r²SCAN+rVV10 gives KSmSe2 (R-3m) (remark: 4f levels left out) a theoretical bandgap energy of 2.18 eV.
VASP (PBEsol) predicts that GaSb:Zn ([Zn] = 10^18.5 cm⁻³, growth temperature 700 °C, anion share 1) has a log₁₀ of the hole density in cm⁻³ of 19.21, an acceptor ionisation energy of 0.0105 eV and a supersaturation Δμ of -1.02 eV.
r2SCAN meta-GGA predicts that Ca4Sb2BrCl (I-4m2) has an enthalpy of formation of -1.71 eV per atom.
r2SCAN meta-GGA gives PdZr2SnTe2 (P-4m2) an enthalpy of formation of -0.79 eV per atom.
DFT-LDA predicts that TiRe4OsN2 (P-3m1) (compare: mixture) has a V_LDA of 11.74 Å^3/atom and a LDA formation energy of -0.618 eV per atom.
r2SCAN meta-GGA predicts that BaLa2MgO5 (I4/mcm) has a ρ_calc of 6.21 g/cm3, an energy above the convex hull of competing phases of 28 meV/atom and an atomization energy per atom of 6.17 eV per atom.
r2SCAN meta-GGA gives Gd2O2(OH)Cl (Pm) a cell volume per atom of 14.2 Å^3/atom.
r2SCAN meta-GGA predicts that MgInZr4N3 (P3m1) has an enthalpy of formation of -1.34 eV per atom.
VASP (PBEsol, Makov-Payne) predicts that threefold vacancy beside Sn and La in polar HfO2 at Δμ(O) = −2 eV has a thermal depth of the first trapped electron of 2.67 eV, a photoionization energy of the first trapped electron of 3.81 eV and a binding energy of 0.838 eV.
r2SCAN meta-GGA predicts that TbCu4In (F-43m) has a ρ_calc of 9.49 g/cm3 and a DOS(EF) of 0.03 per eV per atom.
r2SCAN meta-GGA predicts that CeNiGe (Pnma) has a largest atomic magnetic moment of 0.54 Bohr magnetons, a magnetization of 0.00 T, an absolute value of the spin polarization at EF of 0.0 % and a magnetic energy difference ΔE = E_other − EFM (lowest-energy other order) of -17 meV per magnetic atom.
r2SCAN meta-GGA predicts that TlHf3S6 (P-62m) has an enthalpy of formation of -1.62 eV per atom.
r2SCAN meta-GGA gives KBi2F7 (R-3m) a net spin moment of 0.00 μB/atom.
VASP (PBE) predicts that a 20-µm-thick zinc-blende BP drift layer with a doping concentration of 2×10¹⁵ cm⁻³ has a reverse breakdown voltage VBR of 480 V, a peak breakdown field of 0.608 MV/cm, a field required for an electron-initiated impact ionization coefficient of 10⁴/cm of 0.759 MV/cm and an electron drift velocity vn at electrical breakdown of 1.35 10⁷ cm/s.
r2SCAN meta-GGA predicts that InAl3N4 (Pmn2_1) has an enthalpy of formation of -1.23 eV per atom.
HSE06 hybrid DFT gives (⅓ ML Cl + ⅓ ML F + ⅓ ML N)/Ge(111) at strain ε = −2% an IP of 6.22 eV and a surface electron affinity of 5.56 eV.
HSE06 hybrid DFT predicts that +2.8%-strained Si(111) terminated with H, OH and SH in a 1:1:1 ratio has an IP of 5.15 eV and a surface electron affinity of 4.21 eV.
r2SCAN meta-GGA gives the LaTiTa5Mo3 (001) surface (P4/nmm) a work function φ of 2.88 eV.
r²SCAN+rVV10 predicts that the Ti3As2S6 (0001) surface (R-3m) has an E_surf of 0.16 J m⁻².
BEEF-vdW gives Gd3O4Br (R-3m) a ρ_calc of 7.14 g/cm3.
Our DFT code (r²SCAN) predicts that aluminum-doped GeO2 with a dopant concentration of 10^18.3 cm⁻³, annealed at 800 °C after growth at 1000 °C, an anion share of 0.9 and a hydrogen partial pressure of 10^−0.5 bar (remark: hydrogen from H2 or its compound with the anion, whichever gives it the lower chemical potential) has an EF(300 K) of 0.105 eV, an acceptor ionisation energy of 0.112 eV, a common logarithm of the solubility per cubic centimeter of 20.22 and a supersaturation Δμ of -0.989 eV.
r²SCAN+rVV10 gives SrBe3O4 (P-62c) an enthalpy of formation of -3.03 eV per atom.
r2SCAN meta-GGA predicts that ZrTi2Ga (Amm2) has an enthalpy of formation of -0.32 eV per atom.
RPBE gives Os3Ru/Os(0001) at +2% strain, 400 °C, 1 Pa an E_exch with layer 2 (minimum) of 0.16 eV, a barrier for the reaction of atomic oxygen with atomic hydrogen of 1.74 eV and an activation barrier for OH + H of 0.95 eV.